RbNaMgO2 (rubidium sodium magnesium oxide) (space group #15), +3% biaxial strain in the (001) plane; MACE-MPA-0 (machine-learned potential); energy difference ΔE with respect to the unstrained lattice: 7.721 meV/atom; mean in-plane stress σ_∥ (positive = tensile): 2.334 GPa
W-Pt-Ag compound WPtAg (space group #129), -1.2% biaxial strain in the (001) plane; r²SCAN; mean atomic volume: 16 Å^3/atom
Pd-In compound PdIn2 (space group #166); PBEsol (remark: without LO-TO splitting); maximum zone-center phonon frequency (no LO-TO splitting): 162 1/cm
33R-SiC, -0.5% biaxial strain in the (11-20) plane; PBEsol; strain perpendicular to the (11-20) plane: 0.182 %